Calculated properties

Task: estimate the r²SCAN on r²SCAN+rVV10 geometries result for a surface O atom (bonded to Si, and to Ga of the adsorbate; 0.4 Å below the adsorbate-free surface's top heavy atom) beside the adsorbed product of the step O-GaEt2* + NH3 → O-GaEt(NH2)* + C2H6 (earlier: GaEt3 binds at O-H and loses Et as C2H6) on SiO2(101) (α-cristobalite, single SiOH: 4.9 nm⁻²) (areal coverage of 0.61 per square nanometer) (remark: the product may have lower forms).
Answer: net Bader charge of the oxygen atom in the ground state -1.50 e and Q_Bader of O (final state, incl. core-hole charge) -0.85 e

Q: What does r²SCAN give for the Y_Sn-Y_Sn complex in romarchite (stannous oxide) (charge state +2)?
A: The q_Bader(O) for one atom 4.9 Å from the defect center is -1.35 e, the q_Bader(Sn) for one atom 5.5 Å from the defect center is 1.26 e, the q_Bader(O) for one atom 5.6 Å from the defect center is -1.31 e and the q_Bader(O) for one atom 6.5 Å from the defect center is -1.31 e.

Task: estimate the r²SCAN on r²SCAN+rVV10 geometries result for a surface O atom (bonded to 2 Ti, and to Al of the adsorbate; 0.1 Å above the adsorbate-free surface's top heavy atom; one of 2 alike) beside the adsorbed product of the step AlMe2* → AlMe* + Me* (earlier: AlMe3 monomer dissociates at its bond to Me) on pristine anatase TiO2(101) (areal coverage of 0.86 per square nanometer) (remark: the product may have lower forms).
Answer: net Bader charge of the oxygen atom in the ground state -1.36 e, Q_Bader of O (final state, incl. core-hole charge) -0.83 e and range (max − min) of O 1s shifts over like atoms in the initial-state approximation 0.27 eV

Q: What does r²SCAN on r²SCAN+rVV10 geometries give for an O atom (in O2Ru; bonded to Ru, and to Si of the surface) of reacted RuO4 (split into ORu (on Si) and 3 × O (on Si)) on Si(100)-(2×1), with one NH2 and one H on each dimer, and every NH2 on the same side of the row (coverage 0.85 per nm²) (remark: other products may be lower)?
A: The net Bader charge of the oxygen atom in the ground state is -1.34 e, the Q_Bader of O (final state, incl. core-hole charge) is -0.85 e and the Bader electrons gained by the adsorbate upon core-hole creation (overestimates the charge transfer) is 0.58.

Task: estimate the r²SCAN on r²SCAN+rVV10 geometries result for an O atom (bonded to H and C, and to Hf of the surface; donating an H bond to O) of intact adsorbed EtOH on hydroxylated m-HfO2(001) slab with 7.6 bridge-bonded OH per nm² of surface (areal coverage of 0.95 per square nanometer).
Answer: net Bader charge of the oxygen atom in the ground state -1.26 e, Q_Bader of O (final state, incl. core-hole charge) -0.79 e and Bader electrons gained by the adsorbate upon core-hole creation (overestimates the charge transfer) 0.17

Task: estimate the r²SCAN result for the V_Zr-H_i complex in zircon (ZrSiO4) (charge -1, atom: O with 1 O at 1.49 Å, 1 Si at 1.71 Å and 1 Zr at 2.39 Å, 2.3 Å from the defect).
Answer: net Bader charge on O in the ground state -0.85 e and O Bader charge variation ΔQ with respect to the perfect lattice 0.63 e

Q: What does r²SCAN give for F on O's site next to La on Al's site in α-Al2O3 (space group R-3c) (charge -1, atom: O with 3 Al at 1.83 to 1.86 Å, 1 F at 2.22 Å and 1 La at 2.59 Å, 2.2 Å from the defect)?
A: The net Bader charge on O in the ground state is -1.62 e and the O Bader charge variation ΔQ with respect to the perfect lattice is 0.05 e.

Q: What does r²SCAN on r²SCAN+rVV10 geometries give for a surface O atom (bonded to Zr, and to Zr of the adsorbate; 0.3 Å above the adsorbate-free surface's top heavy atom) beside the adsorbed product of the step O-H* + (O)2Zr(C5H5)(NMe2)* → (O)3Zr(C5H5)* + HNMe2 (earlier: ZrCp(NMe2)3 binds at O-H and loses NMe2 as HNMe2, then the grafted group loses NMe2 as HNMe2 to another O-H) on hydroxylated m-ZrO2(-111) slab with 4.5 bridge-bonded OH per nm² of surface (areal coverage of 0.75 per square nanometer) (remark: the product may have lower forms)?
A: The net Bader charge of the oxygen atom in the ground state is -1.23 e and the Q_Bader of O (final state, incl. core-hole charge) is -0.76 e.

Q: What does r²SCAN on r²SCAN+rVV10 geometries give for an O atom (in a molecule with no bond to the surface; bonded to C; one of 2 alike) of intact adsorbed CoCp(CO)2 on amorphous InGaZnO4 with 6.9 OH groups/nm² (areal coverage of 0.86 per square nanometer) (remark: one small patch, and a learned potential made the glass; the surface is metastable, as it has a lower form)?
A: The net Bader charge of the oxygen atom in the ground state is -1.18 e, the Q_Bader of O (final state, incl. core-hole charge) is -0.70 e and the Bader electrons gained by the adsorbate upon core-hole creation (overestimates the charge transfer) is 0.08.

Q: What does r²SCAN on r²SCAN+rVV10 geometries give for a surface O atom (bonded to 4 La; 0.9 Å below the adsorbate-free surface's top heavy atom) beside reacted HBr (split into Br (on La) and H (on O)) on clean hexagonal La2O3(0001) (areal coverage of 0.83 per square nanometer) (remark: other products may be lower)?
A: The net Bader charge of the oxygen atom in the ground state is -1.36 e.

Task: estimate the r²SCAN result for a single O atom inserted into amorphous Zr41Si11N48 (in one cell, at the highest saddle of the easiest endless path, with nearby atoms Zr 2.04, Zr 2.06, Si 2.36 Å away) (remark: a learned potential made the glass).
Answer: net Bader charge of the oxygen atom -1.30 e, approx. partial volume V_O 1.9 Å^3 and max. host atom displacement (N moves most) 0.42 Å

Q: What does r²SCAN give for Ge on Y's site next to a vacancy of O in cubic Y2O3 (space group Ia-3) (charge +3, on the Y site with 6 O at 2.25 to 2.33 Å)?
A: The q_Bader(O) for one atom 1.7 Å from the defect center is -1.40 e, the q_Bader(O) for one atom 1.8 Å from the defect center is -1.39 e, the q_Bader(O) for one atom 1.9 Å from the defect center is -1.41 e, the mean QTAIM charge q(Y) of 3 atoms 2.9 Å from the centre of the defect is 2.17 e, the q_Bader(O) for one atom 3.0 Å from the defect center is -1.39 e and the q_Bader(O) for one atom 3.2 Å from the defect center is -1.43 e.